DFT results

DFT (LDA) predicts that Fe7W [Im-3m] (applied [110]–[001] shear of +2.25%) has a net magnetization of 1.68 μ_B/atom.